A silicon-for-nitrogen substitution (SiN) in tetragonal AlN₂Ti in I4₁/amd, No. 141 (chemically ordered alloy) was studied in PBEsol on r²SCAN geometries (remark: not checked against measurements), where its solution energy of Si relative to bulk Si and N₂ equals 8.28 eV.
Within r²SCAN+rVV10, one H2O molecule in organosilicate glass (SiCOH) with two methyl groups to three Si (modelled as Si27C18O45H54) (at one cell's lowest site, centred 1.96 Å from the nearest atom of the undisturbed glass, closest contact H to O 2.15 Å) (remark: not checked against measurements; the glass is a bond-switching model) is found to have an incorporation energy relative to the isolated gas species (negative if bound) of -0.50 eV and a solution-energy zero-point correction ΔE_ZPE of 0.08 eV.
One N2 molecule in amorphous SiO2 (at one cell's lowest site, centred 3.22 Å from the nearest atom of the undisturbed glass, closest contact N to O 3.15 Å) was studied in PBE0-D3(BJ) on r²SCAN+rVV10 geometries (remark: not checked against measurements; a learned potential made the glass), where its incorporation energy relative to the isolated gas species (negative if bound) equals -0.32 eV.
an excess Al atom in BPSG with B:P:Si = 3:2:14 (net charge +3, Fermi energy at midgap, cell average over ground-state sites) was studied in r²SCAN+rVV10 on r²SCAN geometries (remark: not checked against measurements; the glass is a bond-switching model), where its incorporation energy with respect to bulk Al equals 2.38 eV and its formation energy with μ_Al set to the energy of an isolated Al atom equals -1.36 eV.
O trapped at a vacancy in cubic Pd (palladium) in Fm-3m, No. 225 (O coordination: 3 Pd, incl. E_f(vacancy), O source: H₂O, H₂ released) was studied in RPBE on rescaled r²SCAN geometries (remark: not checked against measurements; run without spin, though r2SCAN would give the crystal moments), where its heat of solution without zero-point correction equals 3.57 eV and its energy of solution corrected for zero-point vibrations using r2SCAN frequencies equals 3.35 eV.
interstitial Mo in amorphous TaB₂ (starting positions at the largest voids, after relaxation, mean over sites) was studied in r²SCAN (remark: not checked against measurements; a learned potential made the glass), where its incorporation energy with respect to bulk Mo equals 0.45 eV.
Br trapped at a vacancy in Ir in Fm-3m (Br next to 12 Ir, including the vacancy's formation, Br taken from HBr with release of H2) was studied in r²SCAN (remark: not checked against measurements), where its heat of solution without zero-point correction equals 5.39 eV and its heat of solution with zero-point correction equals 5.37 eV.
The chlorine interstitial (Clᵢ) in cubic AuAl₂ (purple plague) in Fm-3m, No. 225 (most stable configuration, Cl chemical potential from HCl (reactant) and H₂ (product)) was studied in PBEsol on rescaled r²SCAN geometries (remark: not checked against measurements), where its heat of solution without zero-point correction equals 3.14 eV and its energy of solution corrected for zero-point vibrations using r2SCAN frequencies equals 3.11 eV.